Computed values

| crystal | space group | case | functional | volume [Å³ per atom] |
|---|---|---|---|---|
| Ti4NiBi2 | I4/mcm | no spin | DFT (r2SCAN) | 19 |
| Ti9In3O2 | C2/m | - | DFT (r2SCAN) | 16 |